DFT results

r2SCAN run on PdAu3In(001) surface in Cmcm, t_film = 7.9 Å finished: surface energy = 1.15 J m⁻²
r2SCAN+SOC run on PdAuAgIn(100) surface in I-4m2, t_film = 10.4 Å (remark: doubtful: it includes the strain energy of another functional's geometry) finished: surface energy = 1.04 J m⁻²
PBEsol run on SrScCuSeTe2(110) surface in Cmcm, t_film = 7.9 Å finished: surface energy = 0.54 J m⁻²
WC run on NbCu2(10-10) surface in P6/mmm, t_film = 11.0 Å (remark: doubtful: it includes the strain energy of another functional's geometry) finished: surface energy = 2.81 J m⁻²
HSE06 run on YRhAu2 in I-4m2, (100) surface, 10.4 Å film (remark: doubtful: it includes the strain energy of another functional's geometry) finished: surface energy = 1.34 J m⁻²
MACE-MPA-0 (machine-learned potential) run on In5GaSb6(100) surface in C2, t_film = 13.7 Å finished: surface energy = 0.40 J m⁻²
SevenNet-l3i5 (machine-learned potential) run on Ni2CuSb in Fm-3m, (110) surface, 6.3 Å film finished: surface energy = 0.82 J m⁻²
PBEsol run on Au3In2Bi(010) surface in Cmcm, t_film = 7.7 Å finished: surface energy = 0.73 J m⁻²
PET-OMat-S (machine-learned potential) run on HfCu4Zn4(100) surface in I4/mmm, t_film = 16.8 Å finished: surface energy = 1.35 J m⁻²
PBEsol+D3(BJ) run on Al2Si2O7 in P21/c, (010) surface, 4.7 Å film (remark: doubtful: it includes the strain energy of another functional's geometry) finished: surface energy = 1.10 J m⁻²
MACE-MPA-0 (machine-learned potential) run on V2S3(10-11) surface in R-3c, t_film = 4.6 Å finished: surface energy = 0.44 J m⁻²
SevenNet-l3i5 (machine-learned potential) run on ScHfZn2(110) surface in P4/mmm, t_film = 4.6 Å finished: surface energy = 1.06 J m⁻²
PBEsol run on Ca2Rh(101) surface in I4/mcm, t_film = 9.2 Å finished: surface energy = 0.77 J m⁻²
HSE06 run on CoTi2S4 in C2/m, (010) surface, 6.6 Å film (remark: doubtful: it includes the strain energy of another functional's geometry) finished: surface energy = 0.84 J m⁻²
r2SCAN run on Ni3AgSn2Sb(010) surface in Cm, t_film = 10.3 Å finished: surface energy = 1.00 J m⁻²
BEEF-vdW run on SrPtO3(110) surface in Cmcm, t_film = 12.2 Å (remark: doubtful: it includes the strain energy of another functional's geometry) finished: surface energy = 1.35 J m⁻²
vdW-DF-C09 run on AgCuF6(10-10) surface in R-3, t_film = 4.5 Å (remark: doubtful: it includes the strain energy of another functional's geometry) finished: surface energy = 0.57 J m⁻²
r2SCAN run on CaPtGa(11-20) surface in P-6m2, t_film = 6.4 Å finished: surface energy = 1.15 J m⁻²
PBEsol run on ordered LiNbSe1.5S0.5(11-20) surface in P3m1, t_film = 5.2 Å (remark: doubtful: the cell isn't fully relaxed) finished: surface energy = 1.25 J m⁻²
HSE06 run on AgPbSeF(101) surface in P4/nmm, t_film = 11.2 Å finished: surface energy = 0.39 J m⁻²
PBEsol run on Sc3AgIn2(110) surface in P4/mmm, t_film = 9.5 Å finished: surface energy = 1.20 J m⁻²
r2SCAN run on YZr3C2S2(11-20) surface in P3m1, t_film = 5.2 Å finished: surface energy = 2.10 J m⁻²
PBEsol run on Ag4Cu(001) surface in Cmcm, t_film = 4.0 Å finished: surface energy = 1.18 J m⁻²
r2SCAN run on Y3Pt2Ni(010) surface in P2_1/m, t_film = 8.7 Å finished: surface energy = 1.42 J m⁻²